{"formula": "bare amorphous InGaZnO₄ substrate", "case": "Cl atom (bonded to Cl, and to Zn of the surface) of intact adsorbed Cl2, coverage 0.86 per nm²", "xc": "PBEsol ΔSCF on r2SCAN+rVV10 geometries", "remark": "its lab check passed, but had no case like this; one small patch, and a learned potential made the glass; partly dissociated, with a bond stretched by over 18%; at best metastable, as a reacted form is lower", "chlorine 2p3/2 ionisation energy referred to the adsorbate-free surface's vacuum level after calibration against a single measured line [eV]": 204.62}
{"formula": "isolated slab with 6 metal-atom layers built from bulk ferroelectric Pca21 HfO₂ in the (001) orientation", "case": "polar axis c, with 2 × (O replaced by NH) on each face per 26 Å² cell, faces named by its polarization as cut", "xc": "LDA on r2SCAN+rVV10 geometries", "remark": "not checked against measurements; the film left that phase as it relaxed, and what it became depends on the search", "slab excess energy over the bulk crystal and isolated NH₃ and H₂O at 0 K, divided by the combined area of both faces [J/m^2]": 2.925, "E_rel w.r.t. bulk monoclinic P21/c, NH₃(g) and H₂O(g) at 0 K [meV per cation]": 845.7}
{"formula": "cubic AlN (aluminium nitride)", "sg": "F4̄3m", "case": "In_Al at the (111) intrinsic stacking fault, charge 0", "xc": "HSE06 on r2SCAN geometries (VASP)", "remark": "not checked against measurements", "segregation energy at the site closest to the fault plane (negative = bound) [eV]": 0.149, "ΔE_seg (most favorable site near the fault, negative = segregation favored) [eV]": -0.004}
{"formula": "gas-phase dissociation SnMe3(SiMe3) → SnMe2(SiMe3) + CH3", "xc": "PBE0-D3(BJ)//ωB97X-D3(BJ)", "remark": "not checked against measurements", "0 K bond dissociation energy [eV]": 2.79}
{"formula": "a-SiO₂ with a Si-CH₃ coverage of 4.1 nm⁻²", "case": "reaction Mo(CO)6 → MoC6O6(CH3)* (in which the surface's Si-C bond parts, with what it took from the surface in brackets), 1.45 nm² cell, gas at 10 Pa", "xc": "transition-state theory on ωB97M-V//r2SCAN+rVV10", "remark": "r2SCAN+rVV10 missed its lab check on sticking probabilities; may include the release of crowding strain; one patch of a glass that a learned potential made; the slab may have a lower form; with estimated vibrations", "log10 k_fwd (k_fwd in s⁻¹, adsorbed reactant) at 250 °C": -23.7}
{"formula": "amorphous 5:1:3 indium-gallium-zinc oxide", "case": "O atom (of a hydroxyl; neighbours Ga at 1.92 Å (which has 4 O), Zn at 2.04 Å (4 O), In at 2.47 Å (6 O); H at 1.002 Å; 1.0 Å from the defect) at interstitial H (charge +1; as a hydroxyl; nearest metals Zn at 2.2 Å, Ga at 2.4 Å, In at 2.5 Å, In at 2.8 Å and In at 2.9 Å)", "xc": "HSE06 on r2SCAN geometries", "remark": "such values missed their lab check; a learned potential made the glass", "C_Q(¹⁷O) [MHz]": -4.16, "quadrupolar asymmetry parameter ηQ": 0.69}
{"formula": "hydrogen-terminated silicon (110) with one Si-H bond per top-layer atom", "case": "etch step (*Si)(*SiH)2SiH + H2O(g) → (*SiH)2SiH(OH) + *SiH (H2O breaking the Si-Si back bond), 1.25 nm² cell", "xc": "RPBE//r2SCAN+rVV10", "remark": "r2SCAN+rVV10 missed its lab check on barriers", "E_act (adsorbed reactants → TS) [eV]": 1.69, "transition state energy ETS referenced to the free reactants [eV]": 1.73, "reverse barrier height [eV]": 1.56, "overall activation energy (maximum energy increase from any state to any subsequent state) [eV]": 1.73}
{"formula": "amorphous form of In₂O₃", "case": "O atom (bonded to 4 In; 3.63 Å from the defect) at interstitial H (charge -1; as a hydroxyl; nearest metals In at 2.7 Å, In at 2.9 Å, In at 2.9 Å, In at 3.0 Å and In at 3.2 Å)", "xc": "r²SCAN", "remark": "such values missed their lab check; a learned potential made the glass; the structure isn't a minimum in HSE06; it may ionize in a larger cell; metals trap two of the electrons, and in HSE06 such forms are almost never as stable as charge +1; includes a lasting rearrangement of the glass", "C_Q(¹⁷O) [MHz]": -3.10, "quadrupolar asymmetry parameter ηQ": 0.55}